DFT results

When an In atom (bonded to 4 O; to 5 O without the defect; 2.40 Å from the defect) at an O vacancy (charge 0; the missing O was bonded to 2 In and 2 Zn; nearest metals In at 1.7 Å, Zn at 2.2 Å, In at 2.4 Å, Zn at 2.6 Å and Zn at 3.3 Å) in amorphous indium zinc oxide with an atomic In:Zn ratio of 2:1 is calculated with r²SCAN (remark: not checked against measurements; a learned potential made the glass; with the core hole its sign may differ), the initial-state contribution to the In 1s binding energy shift from the average over In atoms in the defect-free film is 0.40 eV and the initial-state In 1s core-level binding energy shift relative to the same atom in the defect-free structure is 0.54 eV.

When an N atom (in C6H18HfN3; bonded to 2 C and Hf; one of 2 alike) of the adsorbed product of the step O-H* + Hf(NMe2)4 → O-Hf(NMe2)3* + HNMe2 on hydroxylated monoclinic HfO2(001), with 7.6 bridging OH per nm² (coverage 0.95 per nm²) is calculated with HSE06 ΔSCF on r2SCAN+rVV10 geometries (remark: not checked against measurements; the product may have lower forms), the N 1s core-level shift with respect to N bound to 2 C and Hf in gas-phase Hf(NMe2)4 is -0.53 eV.

When the oxidation of the Si-H bond in the SiGe cluster model Si(GeH3)3-H by aqueous peracetic acid (3 extra explicit waters, c(etchant) = 1 mol/L, oxidation in one step) is calculated with LC-ωPBE-D3(BJ)/SMD//B3LYP-D4 (remark: this method missed its lab check), the relative Gibbs energy of the pre-reactive complex (25 °C, separated reactants as zero) is 16.5 kJ/mol, the Gibbs energy of the transition state relative to the separated reactants (Si-O forms, H-O forms, Si-H breaks, O-O breaks and H transfer, 25 °C) is 160.1 kJ/mol and the ΔG_PC relative to isolated reactants (T = 25 °C) is -388.6 kJ/mol.

When an In atom (bonded to 5 O; to 6 O without the defect; 2.73 Å from the defect) at an O vacancy holding two H (charge +2; as one H on metal and a hydroxyl; the missing O was bonded to 2 In and 1 Zn; nearest metals In at 2.0 Å, In at 2.3 Å, Zn at 2.7 Å, Ga at 3.4 Å and Ga at 3.6 Å) in amorphous InGaZnO4 is calculated with HSE06 on r2SCAN geometries (remark: such values missed their lab check, which had only other elements; a learned potential made the glass; the structure isn't a minimum in HSE06), the ¹¹⁵In quadrupolar coupling constant C_Q is 125 MHz.

We ran HISS on a-In-Nb-O with an In:Nb atomic ratio of 5:1 (remark: a learned potential made the glass; not checked against measurements; larger cells give narrower gaps) and found that its theoretical E_g including tail states is 3.61 eV.

When [1-100]-tilt (11-25) symmetric grain boundary in hexagonal close-packed ruthenium is calculated with RPBE (remark: not checked against measurements), the work of separation of the interface is 3.96 J m⁻².

When the reaction O-[C3H9Si]* + Mo(NtBu)2(NMe2)2 → O-Mo(NtBu)2(NMe2)* + [C3H9Si]NMe2 (Mo(NtBu)2(NMe2)2 = bis(tert-butylimido)bis(dimethylamido)molybdenum) at a full inhibitor layer of (dimethylamino)trimethylsilane (bound by SiMe3(NMe2) + H* → SiC3H9* + C2H7N; 2.8 per nm²) on amorphous SiO2 with 4.1 OH per nm² (1.45 nm² cell) is calculated with r2SCAN+rVV10 (remark: not checked against measurements; from a constrained structure, not a true saddle; one patch of a glass that a learned potential made; the slab has a lower form), the ΔE_TS (vs. separated reactants) is 1.78 eV and the activation barrier from the adsorbed state is 2.44 eV.

We ran rev-vdW-DF2//r2SCAN+rVV10 on the reaction Y(Me2amd)2* + F* → Y vacancy + YF(Me2amd)2(g) (Me2amd = N,N'-dimethylacetamidinate) at a top Y atom (originally bonded to 8 F) on YF3(010) surface (periodic surface cell, 1.66 nm² in area) (remark: not checked against measurements; a state may be metastable) and found that its E_des of the etch product is 4.44 eV.

When P42/nmc-phase Hf0.5Zr0.5O2 whose cation sites are 12.5% Bi and whose O sites are 3.12% vacant, the vacancies compensating the dopant (zero pressure, one Hf14Zr14Bi4O62 SQS) is calculated with r²SCAN (remark: not checked against measurements; the tetragonal cell is distorted, and is tetragonal only on average), the smallest pseudocubic lattice constant is 5.128 Å, the intermediate edge length of the pseudocubic cell is 5.141 Å and the length of the longest pseudocubic cell edge is 5.245 Å.

We ran r²SCAN on an In atom (bonded to 5 O at 2.04 to 2.45 Å) in amorphous InGaZnO_x (In/Ga/Zn molar ratio 2/1/1) (pristine, quenched model 3) (remark: such values missed their lab check, which had only other elements; a learned potential made the glass; the sign means little, as η is near 1) and found that its ¹¹⁵In quadrupolar coupling constant C_Q is -191 MHz and its asymmetry η_Q of the quadrupole coupling tensor is 0.92.

We ran r²SCAN on Ba-substituted polar orthorhombic HfO2 with Ba on 3.12% of cation sites and 1.56% of the O sites vacant to compensate it (one Hf31BaO63 quasi-random supercell as a single-domain (111) film, equibiaxial strain of +3%, Voigt axes set with 1 on the long axis and 3 on the polarization vector counted from the fluorite structure) (remark: not checked against measurements) and found that its stress-form piezoelectric constant (e31) is -6.09 C/m2, its stress-form piezoelectric constant (e32) is -3.19 C/m2, its stress-form piezoelectric constant (e15) is -0.91 C/m2 and its stress-form piezoelectric constant (e24) is 0.21 C/m2.

When the reaction O-H* + InCp → O-In* + CpH (first ligand exchange) on hydroxyl-terminated β-Ga2O3(010), 5.8 terminal OH and 5.8 bridging OH per nm² (slab model with a 1.37 nm² lateral cell) is calculated with transition-state theory on ωB97M-V//r2SCAN+rVV10 (remark: r2SCAN+rVV10 missed its lab check on barriers), the log10 k_ads→TS (k in s⁻¹) at 300 °C is 6.2 and the log10 k_ads→TS (k in s⁻¹) at 400 °C is 7.2.

We ran ωB97M-V/SMD//B3LYP-D4 on TS1 for In–O bond cleavage in InF2(H2O)-OIn(OH)2(H2O) (In2O3 cluster model) by aqueous HF2⁻ (3 further explicit waters, etchant at 1 mol/L, a path on which the metal first binds the new group; at this point: In-F forms) and found that its In-O Wiberg bond order (bond to the leaving group) is 0.43, its intrinsic atomic orbital (IAO) charge on the In center is 1.66 e, its IAO charge on the leaving O is -0.90 e and its Wiberg index for the partially formed In-F bond is 0.09.

We ran B2GP-PLYP-D3(BJ)//ωB97X-D3(BJ) on the RuI(CO)⁺ + CO + 2e⁻ channel in electron ionization of gas-phase RuI(CO)2 (remark: not checked against measurements) and found that its E_th (thermochemical, 0 K) is 10.45 eV.

When gaseous Si(NHiPr)(OMe)3 is calculated with PBE0-D3(BJ), the electric dipole moment is 0.97 D, the highest occupied molecular orbital eigenvalue, ε_HOMO is -6.83 eV, the theoretical HOMO/LUMO gap, ΔE_H-L is 6.62 eV, the ZPE is 630.5 kJ/mol, the standard molar entropy at 298 K is 539 J/(mol K) and the harmonic wavenumber of the most intense infrared absorption is 1150 cm⁻¹.

We ran HSE on a Si dangling bond (backed by three Si) near the interface of HfO2 on Si(001) (0.6 Å into the Si from interface 1, the upper (001) face of Si against HfO2, total charge +1, reaction: among the atoms of Si-H + H on an anion, a step that breaks Si-H and O-H and forms Si-H and O-H) (remark: one path at one site in one model; the end differs between HSE06 and r2SCAN; this method missed its lab check) and found that its energy of the final configuration relative to an isolated uncharged dangling bond, H2 in vacuum and a hole at the valence-band maximum of silicon is -1.42 eV.

We ran rev-vdW-DF2 on the reaction HCl* → Cl* + H* on Co/Si-terminated CoSi2(110) (remark: not checked against measurements) and found that its ΔE of reaction with adsorbates at infinite separation is -1.09 eV.

We ran r2SCAN+rVV10 on the reaction Si-H + H2O → Si-OH + H2 of one molecule with one Si-H bond in amorphous SiCN:H dielectric whose H atomic fraction is 39% (represented by Si36N22C28H54) (at one 1.49 Å bond picked as typical, with the attacked Si bonded to 1 H and 3 C, and the leaving H to 1 Si, with the molecule beside it, before it reacts) (remark: the glass is a bond-switching model) and found that its distance of the departing hydrogen atom from the attacked silicon atom is 1.50 Å, its Si(attacked)–O(molecule) distance is 3.71 Å, its O–H distance (O from the molecule, H the transferred atom) is 0.97 Å and its leaving-H to transferred-H distance is 1.83 Å.

When the Mo adatom on Al/Mo-terminated A15 Mo3Al(100) (ideal cut, lowest-energy termination) is calculated with r²SCAN (remark: not checked against measurements; a lower path may exist; may include the magnetism of the slab's underside; uses lower magnetic states in which it wasn't relaxed; this ideal face wouldn't be stable in equilibrium), the Vineyard attempt frequency (along the slower of two perpendicular surface axes) is 1.5 THz and the magnitude of the saddle's imaginary frequency (along the slower of two perpendicular surface axes) is 2.1 THz.

We ran ωB97X-D3(BJ) on gaseous Ta(iPr)Cl4 (name: tetrachloro(isopropyl)tantalum) and found that its ZPE is 2.697 eV.

We ran rev-vdW-DF2 on the reaction Mo(HN(CH3)2)(N(CH3)2)2(NH)* → Mo(N(CH3)2)2(NH)* + HN(CH3)2* on Mo/N-terminated β-Mo2N(001) (remark: this method puts whole depositions too far uphill) and found that its ΔE of reaction with adsorbates at infinite separation is -0.30 eV.

When an In atom (bonded to 6 O; to 5 O without the defect; 3.86 Å from the defect) at an O vacancy holding one H (charge +1; as H on metal; the missing O was bonded to 1 Ga and 2 Zn; nearest metals Ga at 1.9 Å, Zn at 2.0 Å, Zn at 2.3 Å, In at 3.0 Å and Ga at 3.4 Å) in amorphous InGaZnO_x (In/Ga/Zn molar ratio 5/1/3) is calculated with r²SCAN (remark: such values missed their lab check, which had only other elements; a learned potential made the glass; the sign means little, as η is near 1), the ¹¹⁵In quadrupolar coupling constant C_Q is -190 MHz and the asymmetry η_Q of the quadrupole coupling tensor is 0.96.

We ran RPBE on the Σ11 (113) twin boundary in B20 CoSi (remark: not checked against measurements) and found that its γ_GB is 1.031 J m⁻².

When the gas-phase dissociation Si(OH)2(OMe)2⁺ → Si(OH)(OMe)2 + OH⁺ is calculated with ωB97M-V//ωB97X-D3(BJ) (remark: not checked against measurements), the energy change on dissociation at 0 K is 9.12 eV.

When N2H4 adsorbed on Mo(110) is calculated with r2SCAN+rVV10//rev-vdW-DF2 (remark: the same calculation in rev-vdW-DF2 missed its lab check), the E_ad (negative = bound) is -1.88 eV and the formation energy relative to NH3(g) and H2(g) is 0.17 eV.

We ran r2SCAN-D4//ωB97X-D3(BJ) on gaseous Mn(MeCp)(CO)3 (name: tricarbonyl(methylcyclopentadienyl)manganese) (remark: not checked against measurements; the double hybrid and the other functionals disagree; a structure keeps a stray imaginary mode; the ion is at best metastable) and found that its anion VDE is 1.18 eV.

We ran r2SCAN+rVV10//rev-vdW-DF2 on CH2CH* → CH2* + CH* on Si-terminated tetragonal MoSi2(112) (remark: the same calculation in rev-vdW-DF2 missed its lab check; the surface itself rearranges) and found that its activation energy from the adsorbed reactant is 0.62 eV.

We ran r2SCAN-D4//PBE0-D3(BJ) on the gas-phase reaction Zr(NEt2)4 → ZrH(NEt2)3 + EtN=CHMe (remark: not checked against measurements) and found that its ΔrH(298 K) is 162.9 kJ/mol.

We ran scalar-relativistic r2SCAN on an isolated neutral Sc–Zr atom pair (pair energy minus the sum of the isolated-atom energies, lowest state found) (remark: not checked against measurements; r2SCAN's free Zr atom has a configuration that isn't the lowest in CCSD(T)) and found that its interaction energy at a separation of 1.5 Å is 11.81 eV, its interaction energy at a separation of 1.6 Å is 6.410 eV, its interaction energy at a separation of 1.8 Å is 0.937 eV, its interaction energy at a separation of 2 Å is -0.985 eV and its interaction energy at a separation of 2.2 Å is -1.525 eV.

When a Ta atom (bonded to 5 F, and to 2 Ru and Al of the surface) of intact adsorbed TaF5 on bare RuAl(110) (coverage 1.00 per nm²) is calculated with r2SCAN ΔSCF on r2SCAN+rVV10 geometries (remark: not checked against measurements; less sure for a transition metal in a compound), the XPS chemical shift of Ta 4f7/2 vs. Ta bonded to 5 F in TaF5(g) (adsorbate-free surface work function added) is -5.81 eV, the initial-state Ta 4f7/2 binding energy shift (vs. Ta bound to 5 F in gaseous TaF5, work function of the adsorbate-free surface added) is -1.67 eV and the Ta 4f7/2 binding-energy shift due to final-state effects, relative to tantalum bonded to 5 fluorine atoms in gaseous TaF5, after adding the work function of the surface without adsorbates is -4.14 eV.

We ran r2SCAN-D4//ωB97X-D3(BJ) on e + TeO2(OH)2 → O + TeO(OH)2+ + 2e (dissociative ionization, gas phase) (remark: not checked against measurements) and found that its E_th (thermochemical, 0 K) is 12.15 eV.

When interstitial Ir in alpha-Al2O3 [R-3c] (net spin 1 μB at charge +2 and 0 μB at charge +1) is calculated with HSE (remark: such values missed their lab check), the FWHM at 0 K of the luminescence from electron capture by a centre of charge +2 is 0.62 eV and the emission linewidth at 0 K for hole capture by the +1 charge state is 0.66 eV.